When a monoclinic Ba2Mn(PO4)2(001) slab in P2_1/c, no. 14 (top layer O, then Ba and PO2) is calculated with r²SCAN+U, the average surface stress (f_xx + f_yy)/2 (positive in tension) is 0.1 N/m.
When a monoclinic Sr3ScSb3(001) slab in P2_1/c, no. 14 (top layer Sr, then Sb) is calculated with r²SCAN+rVV10, the average surface stress (f_xx + f_yy)/2 (positive in tension) is 0.0 N/m.
We ran DFT-r2SCAN on a tetragonal UPd2Ge2(101) slab in I4/mmm, no. 139 (top layer half a plane of U, then Pd) and found that its average surface stress (f_xx + f_yy)/2 (positive in tension) is 0.6 N/m.
We ran DFT-r2SCAN on a tetragonal TaAgAu(100) slab in P4/nmm, no. 129 (top layer half a plane of TaAgAu, then TaAgAu) and found that its average surface stress (f_xx + f_yy)/2 (positive in tension) is 1.4 N/m.
When an orthorhombic Y3Rh(001) slab in Pnma, no. 62 (top layer Rh, then Y) is calculated with DFT-r2SCAN, the average surface stress (f_xx + f_yy)/2 (positive in tension) is -0.2 N/m.
When a monoclinic Gd2AlGe2(001) slab in C2/c, no. 15 (top layer half a plane of Al, then Gd) is calculated with DFT-r2SCAN, the average surface stress (f_xx + f_yy)/2 (positive in tension) is 1.3 N/m.
When a tetragonal HoAu4(121) slab in I4/m, no. 87 (top layer HoAu4, then HoAu4) is calculated with DFT-r2SCAN, the average surface stress (f_xx + f_yy)/2 (positive in tension) is 2.6 N/m.
We ran DFT-r2SCAN on the (10-10) surface of TbZnSn in P63/mmc (ending in 0.5 Tb (out of 2 Tb) over Zn (out of ZnSn), Sn (out of ZnSn), 1.5 Tb (out of 2 Tb) and ZnSn) and found that its average surface stress (f_xx + f_yy)/2 (positive in tension) is 0.9 N/m.
We ran DFT-r2SCAN on a tetragonal Pt8Al21(101) slab in I4_1/a, no. 88 (top layer Al, then PtAl3, Pt, Al, PtAl and 4 Al) and found that its average surface stress (f_xx + f_yy)/2 (positive in tension) is 2.1 N/m.
We ran DFT-r2SCAN on the (001) surface of Ti3As in P42/n (ending in Ti (out of TiAs) over As (out of TiAs) and Ti) and found that its average surface stress (f_xx + f_yy)/2 (positive in tension) is 0.6 N/m.
When a tetragonal ScRh2Si2(101) slab in I4/mmm, no. 139 (top layer half a plane of Sc, then Rh) is calculated with DFT-r2SCAN, the average surface stress (f_xx + f_yy)/2 (positive in tension) is 0.1 N/m.
We ran DFT-r2SCAN on a L21 Co2HfAl(111) slab (top layer half a plane of Hf, then Co) and found that its average surface stress (f_xx + f_yy)/2 (positive in tension) is 2.8 N/m.
We ran r²SCAN+rVV10 on the (100) surface of Ba2MgAl2As4 in C2/m (ending in As over Al) and found that its average surface stress (f_xx + f_yy)/2 (positive in tension) is 0.1 N/m.
We ran DFT-r2SCAN on a tetragonal Ho2SbO2(101) slab in I4/mmm, no. 139 (top layer half a plane of Sb, then O) and found that its average surface stress (f_xx + f_yy)/2 (positive in tension) is 0.8 N/m.
When the (110) surface of L12 TiCo3 in Pm-3m (ending in half a plane of Co over TiCo) is calculated with DFT-r2SCAN, the average surface stress (f_xx + f_yy)/2 (positive in tension) is 1.1 N/m.
We ran DFT-r2SCAN on a cubic Fe2VSn(111) slab in Fm-3m, no. 225 (top layer half a plane of Sn, then Fe) and found that its average surface stress (f_xx + f_yy)/2 (positive in tension) is 2.2 N/m.
We ran DFT-r2SCAN on the (101) surface of LaIr2SnP in P4/nmm (ending in La over IrP) and found that its average surface stress (f_xx + f_yy)/2 (positive in tension) is -0.8 N/m.
When a monoclinic Zn3In2O6(001) slab in P2_1/m, no. 11 (top layer 3 O, then 3 Zn) is calculated with DFT-r2SCAN, the average surface stress (f_xx + f_yy)/2 (positive in tension) is 3.0 N/m.
When a NiAs-type nickel bismuthide(0001) slab (top layer half a plane of Bi, then Ni) is calculated with DFT-r2SCAN, the average surface stress (f_xx + f_yy)/2 (positive in tension) is 1.2 N/m.
We ran DFT-r2SCAN on a cubic Li2AgSn(110) slab in F-43m, no. 216 (top layer Li2AgSn, then Li2AgSn) and found that its average surface stress (f_xx + f_yy)/2 (positive in tension) is -0.1 N/m.
We ran r²SCAN+rVV10 on a monoclinic Bi3InSn2Se8(010) slab in C2/m, no. 12 (top layer Bi3InSn2Se8, then Bi3InSn2Se8) and found that its average surface stress (f_xx + f_yy)/2 (positive in tension) is 0.7 N/m.
When the (11-1) surface of Ba3Al2Se6 in C2/c (ending in Se over Ba) is calculated with r²SCAN+rVV10, the average surface stress (f_xx + f_yy)/2 (positive in tension) is 0.3 N/m.
We ran DFT-r2SCAN on a tetragonal Ti2Pt2GaSb(001) slab in I-42d, no. 122 (top layer half a plane of Pt, then Ti2GaSb) and found that its average surface stress (f_xx + f_yy)/2 (positive in tension) is 1.9 N/m.
We ran r²SCAN+rVV10 on an orthorhombic Ba5Sb4(001) slab in Cmce, no. 64 (top layer 2 Ba, then Sb) and found that its average surface stress (f_xx + f_yy)/2 (positive in tension) is 0.0 N/m.
When a tetragonal Sr4In2N(001) slab in I4_1/amd, no. 141 (top layer In, then Sr) is calculated with DFT-r2SCAN, the average surface stress (f_xx + f_yy)/2 (positive in tension) is 0.1 N/m.
We ran DFT-r2SCAN on an orthorhombic Ba3Pt4Al4(100) slab in Cmcm, no. 63 (top layer Ba, then Pt) and found that its average surface stress (f_xx + f_yy)/2 (positive in tension) is -0.3 N/m.
We ran DFT-r2SCAN on an orthorhombic Sr5Nb5O17(100) slab in Pnnm, no. 58 (top layer 3 O (out of 5 O), then 2 O (out of 5 O), O, Sr, Nb, Sr3Nb3O5, Nb, Sr, O and 5 O) and found that its average surface stress (f_xx + f_yy)/2 (positive in tension) is 3.0 N/m.
We ran DFT-r2SCAN on a rhombohedral plutonium monosulfide(0001) slab in R-3m, no. 166 (top layer half a plane of Pu, then S) and found that its average surface stress (f_xx + f_yy)/2 (positive in tension) is -0.3 N/m.
When an orthorhombic ZrRh(001) slab in Pnma, no. 62 (top layer Zr, then Rh) is calculated with DFT-r2SCAN, the average surface stress (f_xx + f_yy)/2 (positive in tension) is 2.5 N/m.
We ran DFT-r2SCAN on the (10-11) surface of Ti5Si3B in P63/mcm (ending in half a plane of Ti2B over TiSi) and found that its average surface stress (f_xx + f_yy)/2 (positive in tension) is 1.4 N/m.
When the (100) surface of KCN in Pmmn (ending in KCN over KCN) is calculated with DFT-r2SCAN, the average surface stress (f_xx + f_yy)/2 (positive in tension) is -0.2 N/m.
When a monoclinic Ti3W(20-3) slab in P2_1/m, no. 11 (top layer Ti3W, then Ti3W) is calculated with DFT-r2SCAN, the average surface stress (f_xx + f_yy)/2 (positive in tension) is 1.2 N/m.